Simulation summary

r2SCAN+U+rVV10 run on Mn(H2SO4)2(HSO4)2 (space group #14) finished: mean on-site force constant Φii of Mn = 141 N/m, mean on-site force constant Φii of H = 201 N/m, mean on-site force constant Φii of S = 1287 N/m, mean on-site force constant Φii of O = 429 N/m